Calculated properties

## Fe2Rh4Pt3 (C2/m)
TM results
remark: not the ground state
total magnetic moment per atom: 0.83 Bohr magnetons per atom

## LaCoGeN (P4/nmm, #129), (100) surface, film thickness 5.7 Å
PBEsol results
total magnetic moment per atom: 0.13 Bohr magnetons per atom

## Hf$_3$Zr$_2$MnGaSb$_2$ (Amm2, #38)
HISS results
total magnetic moment per atom: 0.42 Bohr magnetons per atom

## Ti$_3$MoS$_4$Se$_2$Te$_2$ (Cm, #8)
vdW-DF results
total magnetic moment per atom: 0.14 Bohr magnetons per atom

## ordered Cr$_2$Mo$_{0.5}$W$_{0.5}$S$_2$Se$_4$ (Cm, #8)
rVV10 results
remark: doubtful
total magnetic moment per atom: 0.00 Bohr magnetons per atom

## Nb$_2$Ru, (001) surface slab, ca. 10 Å thick, outermost niobium exchanged for vanadium
MS0 results
total magnetic moment per atom: 0.80 Bohr magnetons per atom

## copper trifluoride (C2/m, #12)
LDA results
total magnetic moment per atom: 0.50 Bohr magnetons per atom

## NpNi$_2$Ge$_2$ (I4/mmm, #139), (100) surface, film thickness 8.0 Å
rVV10 results
remark: not the ground state
total magnetic moment per atom: 0.79 Bohr magnetons per atom

## Y2Fe2CSn2 (C2/m), (010) surface, 6.1 Å film
PBEsol results
total magnetic moment per atom: 0.38 Bohr magnetons per atom

## ZnMoF$_6$ (C2/m, #12)
rVV10 results
total magnetic moment per atom: 0.25 Bohr magnetons per atom

## 1T-chromium ditelluride, 2D sheet, layer count 1
LDA results
total magnetic moment per atom: 0.78 Bohr magnetons per atom

## MnCoGe (P6$_3$/mmc, #194), (11$\bar{2}$0) surface, film thickness 8.0 Å
PBEsol results
total magnetic moment per atom: 1.11 Bohr magnetons per atom